Computed values

Calculations on HgZn2SeTe2 in P3m1 with PET-OMat-S (machine-learned potential) yield a bulk elastic modulus of 41 GPa.

With r²SCAN, we obtain for Fe3CoNi12 in P4/mmm a formation enthalpy of -0.09 eV atom⁻¹.

Calculations on TiVS2Se2 in P-6m2 with rVV10 yield a D_calc of 4.378 g/cm3, a ⟨d_NN⟩ of 2.496 Å, a length of lattice vector a of 3.370 Å, a c-axis length of 12.37 Å and an average of the 6 shortest interatomic distances from the Ti site of 2.561 Å.

With GGA-PBEsol, we obtain for Ba2Ge2AsP3 in C2 (+1.6% uniaxial strain along [001]) a cell volume per atom of 26.0 Å3/atom.

With vdW-DF2, we obtain for HfW2Se8 in P-3m1 a harmonic mean of the directional hole effective masses of 0.699 m₀.

Calculations on AuF3 in C2/m (on the lattice of CuF3) with r²SCAN+D3(BJ) (remark: doubtful: a missing or small moment may come from starting with too little spin, or none) yield an index of refraction at 193 nm of 1.034 and an optical constant k at λ = 193 nm of 0.805.

With SOGGA, we obtain for Pb7SnTe8 in Fm-3m a cell volume per atom of 32.6 Å3/atom.

With GGA-PBEsol, we obtain for a nanosheet of In3GaTe4 (+1.5% uniaxial strain along a shortest lattice vector) an ionization potential of 5.43 eV.

With PET-OMat-S (machine-learned potential), we obtain for Ca2MgRu2 in Immm a G_H of 36.32 GPa, an E_Hill of 91.96 GPa, a VRH Poisson's ratio of 0.266, a polycrystalline longitudinal elastic wave velocity v_l of 4.974 km/s, a transverse acoustic velocity v_T in polycrystalline form of 2.809 km/s and a Debye temperature from elastic constants of 331.4 K.

With r²SCAN, we obtain for NbCoCu4 in F-43m (+3% biaxial strain in the (001) plane) a total energy per atom referenced to zero strain of 20.91 meV per atom and a half-trace of the in-plane stress tensor (compression negative) of 8.664 GPa.

With WC, we obtain for KAuSe in P4/nmm (remark: doubtful: it includes the strain energy of another functional's geometry) a formation enthalpy of -0.54 eV atom⁻¹.

With r²SCAN, we obtain for Ta3MoN2 in P3m1 a cell volume per atom of 13.1 Å3/atom.

Calculations on BaIn4P2 in C2/m with r²SCAN yield a cell volume per atom of 27.0 Å3/atom.

Experimentally, unstrained InSe (phase not stated) has a band gap of 1.32 eV (0 K). Calculations on InSe in C2/m (-1% biaxial strain in the (100) plane) with optB88-vdW yield a computed bandgap of 1.18 eV.

Calculations on Ga3Sc2In2N7 in I4/mmm with PET-OMat-S (machine-learned potential) yield a cell volume per atom of 11.4 Å3/atom.

With PET-MAD-S 1.6 (machine-learned potential), we obtain for Y3GaO6 in Cmc2_1 (-1% biaxial strain in the (001) plane) a total energy per atom referenced to zero strain of 2.322 meV per atom and a half-trace of the in-plane stress tensor (compression negative) of -2.861 GPa.

With GFN1-xTB (tight binding), we obtain for Ti3NiS6 in R-3 (+3% uniaxial strain along [1-100]) (remark: doubtful: it relaxed to a cell whose proportions differ from the given one's by over 8%) a DOS within ~0.2 eV of E_F of 2.182 states/eV per atom, a total energy per atom referenced to zero strain of 4.199 meV per atom and a uniaxial stress σ (positive in tension) of 2.384 GPa.

Calculations on NaCN in Cc (at 0.5 GPa) with HSE yield an effective mass of electrons of 0.85 m₀.

With LDA, we obtain for Ta2CoIrGe2 in Pmc2_1 (+2.4% biaxial strain in the (100) plane) (remark: doubtful: the average over energy may be far from the value at the Fermi level itself, and can even change the other way) a DOS within ~0.4 eV of E_F of 0.461 states/eV per atom.

Calculations on 1T-TiTe2 in P-3m1 (+1% uniaxial strain along [11-20]) with HSE06+D3(BJ) yield a DOS within ~0.2 eV of E_F of 0.307 states/eV per atom, an average v_F of 5.477 10⁵ m/s, a total energy per atom referenced to zero strain of 0.571 meV per atom and a uniaxial stress σ (positive in tension) of 0.809 GPa.

Calculations on Ti2AuAg in Pmm2 with EAM (force field) yield a lowest zone-center optical phonon frequency (negative if imaginary) of 56.60 cm^-1.

With r²SCAN, we obtain for Mn5Ga2C3 in R-3m a DOS within ~0.2 eV of E_F of 0.440 states/eV per atom, a spin polarization near the Fermi level of -36.19 % and a largest local magnetic moment (spin contribution) of 2.590 μ_B.

Calculations on LiZrRhSi in F-43m with HSEsol yield a computed bandgap of 2.23 eV.

With HSE, we obtain for Pt2NiCuAl6 in P3m1 a DOS within ~0.2 eV of E_F of 0.163 states/eV per atom.